r2SCAN+rVV10 gives a single zirconium adatom at a close-packed step of Nb(110) (remark: this method missed its lab check on metal adatoms; the slab's magnetism may be an artefact) an adsorption energy at the base of the step, with respect to an isolated atom (negative means binding) of -6.280 eV.
PBEsol predicts that a single Fe adatom at an A step (with a square microfacet) of Pt(111) (remark: the same calculation in r2SCAN+rVV10 missed its lab check on metal adatoms) has an adsorption energy at the base of the step, with respect to an isolated atom (negative means binding) of -5.918 eV.
RPBE gives a single titanium adatom at a close-packed step of Ta(110) (remark: the same calculation in r2SCAN+rVV10 missed its lab check on metal adatoms; functionals disagree on its spin) an adsorption energy at the base of the step, with respect to an isolated atom (negative means binding) of -5.146 eV.
r2SCAN+rVV10 predicts that a single Al adatom at a close-packed step of Rh(100) (remark: this method missed its lab check on metal adatoms; the program warned about an electronic state; the slab's magnetism may be an artefact) has an adsorption energy at the base of the step, with respect to an isolated atom (negative means binding) of -5.977 eV.
PBEsol gives a single Ag adatom at a triangular-microfacet step edge (B step) on the (111) face of Ir (remark: the same calculation in r2SCAN+rVV10 missed its lab check on metal adatoms) an adsorption energy at the base of the step, with respect to an isolated atom (negative means binding) of -3.436 eV.
RPBE gives a single Sb adatom at a close-packed step of Au(100) (remark: not checked against measurements) an adsorption energy at the base of the step, with respect to an isolated atom (negative means binding) of -2.936 eV.
RPBE predicts that a single Pt adatom at an A step (with a square microfacet) of Ag(111) (remark: the same calculation in r2SCAN+rVV10 missed its lab check on metal adatoms; the adatom is metastable, as it's lower once it enters or rearranges the surface) has an adsorption energy at the base of the step, with respect to an isolated atom (negative means binding) of -4.027 eV.
RPBE gives a single Bi adatom at an A step (with a square microfacet) of Cu(111) (remark: the same calculation in r2SCAN+rVV10 missed its lab check on metal adatoms) an adsorption energy at the base of the step, with respect to an isolated atom (negative means binding) of -3.073 eV.
PBEsol predicts that a single Au adatom at a triangular-microfacet step edge (B step) on the (0001) face of Ru (remark: the same calculation in r2SCAN+rVV10 missed its lab check on metal adatoms) has an adsorption energy at the base of the step, with respect to an isolated atom (negative means binding) of -4.211 eV.
RPBE gives a single Zn adatom at an A step (with a square microfacet) of Re(0001) (remark: the same calculation in r2SCAN+rVV10 missed its lab check on metal adatoms) an adsorption energy at the base of the step, with respect to an isolated atom (negative means binding) of -1.598 eV.
RPBE gives a single Mn adatom at a triangular-microfacet step edge (B step) on the (111) face of Al (remark: the same calculation in r2SCAN+rVV10 missed its lab check on metal adatoms; the adatom is metastable, as it's lower once it enters or rearranges the surface) an adsorption energy at the base of the step, with respect to an isolated atom (negative means binding) of -2.686 eV.
r2SCAN+rVV10 predicts that a single Co adatom at an A step (with a square microfacet) of Mg(0001) (remark: this method missed its lab check on metal adatoms; the adatom is metastable, as it's lower once it enters or rearranges the surface) has an adsorption energy at the base of the step, with respect to an isolated atom (negative means binding) of -3.352 eV.